DFT results

Compound, Symmetry, System, Method, Remark, Result
BaCu2O4, I41/a, electrons, HSE06 + spin-orbit coupling, "The electrons are so heavy that they may hop rather than move in bands, which the calculation assumes", Seebeck coefficient S at T = 300 K and doping concentration 1e+18 cm⁻³ -819 μV/K; Seebeck coefficient S at T = 300 K and doping concentration 1e+19 cm⁻³ -621 μV/K; Seebeck coefficient S at T = 300 K and doping concentration 1e+20 cm⁻³ -422 μV/K; Seebeck coefficient S at T = 300 K and doping concentration 1e+21 cm⁻³ -224 μV/K
SnCa₃H₂, Cmcm, holes, r²SCAN + spin-orbit coupling, "The undoped crystal's own electrons and holes change the coefficient by 10 μV/K or more up to 10¹⁹ per cm³ at 600 K and up to 10²⁰ at 900 K, and the second set's often at heavier doping and lower temperature too. Those values, of which some even have their sign reversed, hang on the gap, and on giving electrons and holes the same relaxation time. r2SCAN usually makes a gap too narrow. HSE06 gives these bands a gap of 0.51 eV", Seebeck coefficient S at T = 300 K and doping concentration 1e+18 cm⁻³ 458 μV/K; Seebeck coefficient S at T = 300 K and doping concentration 1e+19 cm⁻³ 265 μV/K; Seebeck coefficient S at T = 300 K and doping concentration 1e+20 cm⁻³ 106 μV/K; Seebeck coefficient S at T = 300 K and doping concentration 1e+21 cm⁻³ 70 μV/K
Cd5TeS4, I-4m2, electrons, r²SCAN + spin-orbit coupling, "The undoped crystal's own electrons and holes change the coefficient by 10 μV/K or more up to 10¹⁸ per cm³ at 900 K, and the second set's often at heavier doping and lower temperature too. Those values hang on the gap, and on giving electrons and holes the same relaxation time. r2SCAN usually makes a gap too narrow. HSE06 gives these bands a gap of 1.21 eV", Seebeck coefficient S at T = 300 K and doping concentration 1e+18 cm⁻³ -241 μV/K; Seebeck coefficient S at T = 300 K and doping concentration 1e+19 cm⁻³ -87 μV/K; Seebeck coefficient S at T = 300 K and doping concentration 1e+20 cm⁻³ -25 μV/K
YLaO₃, Ibca, electron carriers, r²SCAN + spin-orbit coupling, -, Seebeck coefficient S at T = 300 K and doping concentration 1e+18 cm⁻³ -432 μV/K; Seebeck coefficient S at T = 300 K and doping concentration 1e+19 cm⁻³ -240 μV/K; Seebeck coefficient S at T = 300 K and doping concentration 1e+20 cm⁻³ -87 μV/K; Seebeck coefficient S at T = 300 K and doping concentration 1e+21 cm⁻³ -22 μV/K